{"compound": "CF2N2Sr2", "space_group": "P-3m1, #164", "method": "DFT (PBEsol)", "enthalpy of formation [eV/atom]": -2.20}